NH3 adsorbed on bare Cu(110), coverage 0.93 per nm², intact
functional: r²SCAN+rVV10
d$_{min}$(N_ads-Cu_surf): 2.03 angstrom
largest change in N-H bond length on adsorption: 0.002 angstrom